ωB97M-V/SMD//B3LYP-D4 predicts that TS2 for aqueous Ga–As hydrolysis of Ga(OH)₂(H₂O)-AsH₂ (GaAs cluster model) by H2O (2 further explicit waters, in pure water, hydrolysis; at this point: Ga-As breaks) has a Ga-As Wiberg bond order (bond to the leaving group) of 0.25, a q_IAO(central Ga) of 1.28 e and an IAO charge q(As) of the leaving atom of 0.21 e.
ωB97M-V/SMD//B3LYP-D4 predicts that the second transition state (TS2) in the mechanism by which H₃PO₄ cleaves the Ga–As bond of Ga(OH)₂(H₂O)-AsH₂ (a cluster representing GaAs) in water (6 further explicit waters, etchant at 1 mol/L, a path on which the metal first binds the new group; at this point: H transfer) has a Ga-As Wiberg bond order (bond to the leaving group) of 0.84, a q_IAO(central Ga) of 1.11 e and an IAO charge q(As) of the leaving atom of 0.16 e.
ωB97M-V/SMD//B3LYP-D4 gives the second transition state in the aqueous cleavage of the Ga-As bond of GaCl2(H2O)-AsH2 (a cluster model of GaAs) by acid hydrolysis with H3O⁺ (3 further explicit waters, etchant at 1 mol/L, hydrolysis; at this point: Ga-As breaks) a Ga-As Wiberg bond order (bond to the leaving group) of 0.24, a q_IAO(central Ga) of 1.01 e and an IAO charge q(As) of the leaving atom of 0.19 e.
ωB97M-V/SMD//B3LYP-D4 gives the first intermediate in the aqueous oxidation of the Ga-As bond of Ga(OH)2(H2O)-AsH2 (a cluster model of GaAs) by Br2 (3 further explicit waters, etchant at 1 mol/L, multistep oxidation; at this point: with the bond whole and no new group other than water on the metal after the oxidant has split) a Ga-As Wiberg bond order (bond to the leaving group) of 0.57, a q_IAO(central Ga) of 1.24 e and an IAO charge q(As) of the leaving atom of 0.53 e.
ωB97M-V/SMD//B3LYP-D4 predicts that the intermediate in the aqueous cleavage of the Ga-As bond of Ga(OH)2(H2O)-AsH2 (a cluster model of GaAs) by water (helped by NH3) (3 further explicit waters, etchant at 1 mol/L, hydrolysis; at this point: with the bond whole and no new group other than water on the metal) (remark: a structure keeps a stray imaginary mode) has a Ga-As Wiberg bond order (bond to the leaving group) of 0.66, a q_IAO(central Ga) of 1.18 e and an IAO charge q(As) of the leaving atom of 0.39 e.
ωB97M-V/SMD//B3LYP-D4 predicts that the intermediate in the aqueous oxidation of the Ga-As bond of GaCl2(H2O)-AsH2 (a cluster model of GaAs) by H2O2 (3 further explicit waters, etchant at 1 mol/L, multistep oxidation; at this point: with the bond whole and no new group other than water on the metal after the oxidant has split) has a Ga-As Wiberg bond order (bond to the leaving group) of 0.68, a q_IAO(central Ga) of 0.84 e and an IAO charge q(As) of the leaving atom of 0.86 e.
ωB97M-V/SMD//B3LYP-D4 gives the intermediate that forms as the OH⁻ ion splits the Ga–As bond of an aqueous Ga(OH)₂(H₂O)-AsH₂ cluster used to model GaAs (6 further explicit waters, etchant at 1 mol/L, hydrolysis; at this point: with the bond broken and no new group other than water on the metal) a Ga-As Wiberg bond order (bond to the leaving group) of 0.04, a q_IAO(central Ga) of 1.36 e and an IAO charge q(As) of the leaving atom of -0.63 e.